formula; symmetry; method; density [g cm⁻³]; average nearest-neighbor distance ⟨dNN⟩ [Å]; unit-cell edge length a [Å]; cell length b [Å]; c lattice constant [Å]; average distance from the Ge site to the atoms in its nearest-neighbour shell [Å]
PtCo2Ge6; Immm; DFT (PBEsol); 8.804; 2.447; 4.023; 5.806; 12.09; 2.699